## tetragonal Cd3Zn2Te5 in I-4m2
Stillinger-Weber (force field) results
minimum optical phonon frequency ω_min at the Γ point (imaginary modes negative): 37.10 cm-1

## trigonal Sn6GeSi5 in P3m1
GFN1-xTB (tight binding) results
minimum optical phonon frequency ω_min at the Γ point (imaginary modes negative): 20.44 cm-1

## TiRhCoTl in F-43m
SevenNet-0 (machine-learned potential) results
minimum optical phonon frequency ω_min at the Γ point (imaginary modes negative): 63.94 cm-1

## monoclinic CdBi2O4 in C2/m
PBEsol results
minimum optical phonon frequency ω_min at the Γ point (imaginary modes negative): -25.72 cm-1
average high-frequency dielectric constant: 6.738
static refractive index n(0) averaged over directions: 2.596

## NbAu7 in Fm-3m
WC results
minimum optical phonon frequency ω_min at the Γ point (imaginary modes negative): 52.21 cm-1

## trigonal HfSnSe4 in P-3m1, -1% (0001) biaxial strain
rev-vdW-DF2 results
minimum optical phonon frequency ω_min at the Γ point (imaginary modes negative): 22.91 cm-1

## orthorhombic Sn2Si11C in Imm2
PET-OMat-S (machine-learned potential) results
minimum optical phonon frequency ω_min at the Γ point (imaginary modes negative): 51.14 cm-1

## tetragonal GeSi2C2Sn in I-4m2
PET-OMat-S (machine-learned potential) results
minimum optical phonon frequency ω_min at the Γ point (imaginary modes negative): 129.1 cm-1

## C16H10O4S10 in P-1, at 2 GPa
rVV10 results
remark: doubtful: the cell isn't fully relaxed
minimum optical phonon frequency ω_min at the Γ point (imaginary modes negative): 35.92 cm-1

## rhombohedral MgZn4Se2Te3 in R3m
MACE-MPA-0 (machine-learned potential) results
minimum optical phonon frequency ω_min at the Γ point (imaginary modes negative): 28.00 cm-1

## Pd2Ni2GeTa in P4mm
PET-OMat-S (machine-learned potential) results
minimum optical phonon frequency ω_min at the Γ point (imaginary modes negative): 75.39 cm-1

## Sc3Co4Hg in R-3m
SevenNet-0 (machine-learned potential) results
minimum optical phonon frequency ω_min at the Γ point (imaginary modes negative): 66.74 cm-1

## orthorhombic carbon diselenide in Pnma
r2SCAN+D3(BJ) results
minimum optical phonon frequency ω_min at the Γ point (imaginary modes negative): 14.58 cm-1

## tetragonal Mn6GaSn in P4/mmm
MACE-MPA-0 (machine-learned potential) results
remark: not the ground state
minimum optical phonon frequency ω_min at the Γ point (imaginary modes negative): 100.5 cm-1

## Ag2LiSbSe4 in I-42m
r2SCAN results
minimum optical phonon frequency ω_min at the Γ point (imaginary modes negative): 27.23 cm-1

## rhombohedral Pb2SbTaO6 in R-3, pressure: 6 GPa
PET-OMAD-S (machine-learned potential) results
minimum optical phonon frequency ω_min at the Γ point (imaginary modes negative): -83.96 cm-1

## orthorhombic RbAg3F6 in Cmmm
SevenNet-l3i5 (machine-learned potential) results
minimum optical phonon frequency ω_min at the Γ point (imaginary modes negative): -81.75 cm-1

## orthorhombic Pt3Co7 in Amm2
EAM (force field) results
minimum optical phonon frequency ω_min at the Γ point (imaginary modes negative): 81.96 cm-1

## orthorhombic MgCd3Se2Te2 in Cmmm
PBEsol results
minimum optical phonon frequency ω_min at the Γ point (imaginary modes negative): -54.40 cm-1
reflectivity at 589 nm: 38.41 %
refractive index at 589 nm: 4.151
589 nm extinction coefficient: 0.651
refractive index at 193 nm: 1.521
193 nm extinction coefficient: 1.850

## tetragonal HfCr4Zn3 in P4/mmm
r2SCAN results
remark: not the ground state
minimum optical phonon frequency ω_min at the Γ point (imaginary modes negative): 78.56 cm-1

## triclinic C10H4N2S2 in P-1, pressure: 4 GPa
rVV10 results
minimum optical phonon frequency ω_min at the Γ point (imaginary modes negative): 73.43 cm-1

## B3N2P in Fmm2
GFN1-xTB (tight binding) results
minimum optical phonon frequency ω_min at the Γ point (imaginary modes negative): -180.6 cm-1

## triclinic C6H12Bi2O8 in P-1
rVV10 results
minimum optical phonon frequency ω_min at the Γ point (imaginary modes negative): 29.11 cm-1

## orthorhombic CsY2H7 in Cmmm
SevenNet-l3i5 (machine-learned potential) results
minimum optical phonon frequency ω_min at the Γ point (imaginary modes negative): -69.48 cm-1

## monoclinic MgGaSiN3 in Cc
MACE-MPA-0 (machine-learned potential) results
minimum optical phonon frequency ω_min at the Γ point (imaginary modes negative): 170.7 cm-1

## orthorhombic MnFe3PtCo in Pmm2
PET-OMat-S (machine-learned potential) results
minimum optical phonon frequency ω_min at the Γ point (imaginary modes negative): 92.39 cm-1

## monoclinic Ti2HfMoC4 in C2/m
PET-OMat-S (machine-learned potential) results
minimum optical phonon frequency ω_min at the Γ point (imaginary modes negative): 139.8 cm-1

## Fe5Cu3 in R-3m
EAM (force field) results
minimum optical phonon frequency ω_min at the Γ point (imaginary modes negative): 88.11 cm-1

## tetragonal Rb2CaMgAs2 in P-4m2
PET-OMat-S+D3(BJ) (machine-learned potential) results
minimum optical phonon frequency ω_min at the Γ point (imaginary modes negative): 64.71 cm-1

## trigonal ZnHgSSe in P3m1
PBEsol results
minimum optical phonon frequency ω_min at the Γ point (imaginary modes negative): 34.08 cm-1

## hexagonal LaAu3Al2 in P6/mmm
HSE12s results
minimum optical phonon frequency ω_min at the Γ point (imaginary modes negative): 15.91 cm-1

## orthorhombic Mo6W5Ru in Immm
PET-OMat-S (machine-learned potential) results
minimum optical phonon frequency ω_min at the Γ point (imaginary modes negative): 99.03 cm-1